First-principles data

Crystal & Case & Method & Remark & Result \\
\hline
bare Ru(0001) slab & Si atom (bonded to H and 3 N) of intact adsorbed SiH(NMe2)3, 0.99 nm⁻² coverage & r²SCAN+rVV10 & at best metastable, as a reacted form is lower & bond length Si-H 1.52 Å; bond length Si-N 1.80 Å; height above the adsorbate-free surface's top heavy atom 2.6 Å \\
pristine α-Al$_2$O$_3$(0001) & Si atom (bonded to H and 3 N) of intact adsorbed SiH(NMe2)3, 0.73 nm⁻² coverage & r²SCAN+rVV10 & - & bond length Si-H 1.49 Å; shortest bond length Si-N 1.70 Å; longest bond length Si-N 1.85 Å; height above the adsorbate-free surface's top heavy atom 2.9 Å \\
bare (010) surface of NiSi (space group Pnma, b < a and b < c) & surface Si atom (bonded to H, 4 Ni and Si; 0.1 Å above the adsorbate-free surface's top heavy atom) beside reacted H2S (split into SH (on Si) and H (on Si)), 0.89 nm⁻² coverage & r²SCAN+rVV10 & the thin slab distorts; the surface is metastable, as it has a lower form; other products may be lower & bond length Si-H 1.50 Å; shortest bond length Si-Ni 2.27 Å; longest bond length Si-Ni 2.45 Å; bond length Si-Si 2.48 Å \\
bare Si(100), with buckled dimers (p(2×2)) & Si atom (in H8NSi3; bonded to 2 H and N, and to Si of the surface) of reacted trisilylamine (split into H8NSi3 (on Si) and H (on Si)), coverage 0.85 per nm² & r²SCAN+rVV10 & other products may be lower & bond length Si-H 1.49 Å; bond length Si-N 1.76 Å; bond length Si-Si (to the surface) 2.33 Å; height above the adsorbate-free surface's top heavy atom 1.9 Å \\
amorphous InGaZnO$_4$ surface with OH at an areal density of 6.9 nm⁻² & Si atom (bonded to H and 3 Cl, and to O of the surface) of intact adsorbed SiHCl3, 0.86 nm⁻² coverage & r²SCAN+rVV10 & one small patch, and a learned potential made the glass; the surface is metastable, as it has a lower form; at best metastable, as a reacted form is lower; a bond of the surface opens & bond length Si-H 1.63 Å; shortest bond length Si-Cl 2.13 Å; longest bond length Si-Cl 2.15 Å; bond length Si-O (to the surface) 1.62 Å; height above the adsorbate-free surface's top heavy atom -0.5 Å \\
Ir(111)-(2×2)-O (θ = 1/4, fcc sites) & Si atom (in SiH; bonded to H, and to O and 2 Ir of the surface) of reacted SiH2 (split into SiH (on Ir and O) and H (on Ir)), 0.98 nm⁻² coverage & r²SCAN+rVV10 & other products may be lower & bond length Si-H 1.48 Å; bond length Si-O (to the surface) 1.62 Å; shortest bond length Si-Ir (to the surface) 2.35 Å; longest bond length Si-Ir (to the surface) 2.42 Å; height above the adsorbate-free surface's top heavy atom 0.7 Å \\
dimerized (100) surface of Si$_{0.5}$Ge$_{0.5}$ with (2×1) periodicity and one hydrogen atom adsorbed on each dimer atom & surface Si atom (bonded to H, Si and Ge, and to Br of the adsorbate; level with the adsorbate-free surface's top heavy atom) beside reacted Br2 (split into Br (on Ge) and Br (on Si)), 0.82 nm⁻² coverage & r²SCAN+rVV10 & one random arrangement of the alloy; other products may be lower & bond length Si-H 1.49 Å; bond length Si-Si 2.36 Å; bond length Si-Ge 2.40 Å; bond length Si-Br (to the adsorbate) 2.24 Å \\
gaseous diethoxy(methyl)silane (SiHMe(OEt)2) & Si atom (bonded to H, 2 O and C), molecule in isolation & r²SCAN+rVV10 & - & bond length Si-H 1.48 Å; bond length Si-O 1.64 Å; bond length Si-C 1.85 Å \\
β-Si3N4(0001) with 6.0 Si-H and 6.0 NH per nm² & surface Si atom (bonded to H and 3 N; 0.1 Å below the surface's top heavy atom; one of 9 alike) & r²SCAN+rVV10 & - & bond length Si-H 1.48 Å; shortest bond length Si-N 1.71 Å; longest bond length Si-N 1.73 Å \\
amorphous SiO$_2$ surface with OH at an areal density of 4.1 nm⁻² & Si atom (in H8NSi3; bonded to 2 H and N, and to O of the surface) of the adsorbed product of the step O-H* + SiH3(NSi2H6) → O-SiH2(NSi2H6)* + H2, 0.69 nm⁻² coverage & r²SCAN+rVV10 & one small patch, and a learned potential made the glass; the surface is metastable, as it has a lower form; the product may have lower forms & bond length Si-H 1.48 Å; bond length Si-N 1.72 Å; bond length Si-O (to the surface) 1.64 Å; height above the adsorbate-free surface's top heavy atom 0.6 Å \\
bare, unpassivated (110) NiAl & Si atom (bonded to H and N, and to 2 Ni of the surface) of intact adsorbed SiH3(NEt2), 1.08 nm⁻² coverage & r²SCAN+rVV10 & - & bond length Si-H 1.49 Å; bond length Si-N 1.83 Å; bond length Si-Ni (to the surface) 2.26 Å; height above the adsorbate-free surface's top heavy atom 1.8 Å \\
Mo(110) with one threefold-site O atom per two top-layer Mo atoms (2×1 periodicity) & Si atom (bonded to 2 H, and to 3 Mo of the surface) of intact adsorbed Si2H6, 0.89 nm⁻² coverage & r²SCAN+rVV10 & partly dissociated, with a bond stretched by over 18% & bond length Si-H 1.49 Å; shortest bond length Si-Mo (to the surface) 2.56 Å; longest bond length Si-Mo (to the surface) 3.00 Å; height above the adsorbate-free surface's top heavy atom 1.1 Å \\
bare W(110) slab & Si atom (in SiH; bonded to H, and to 4 W of the surface) of reacted SiH2Cl2 (split into SiH2 (on W) and 2 × Cl (on W)), 0.88 nm⁻² coverage & r²SCAN+rVV10 & other products may be lower & bond length Si-H 1.49 Å; shortest bond length Si-W (to the surface) 2.46 Å; longest bond length Si-W (to the surface) 3.05 Å; height above the adsorbate-free surface's top heavy atom 1.9 Å \\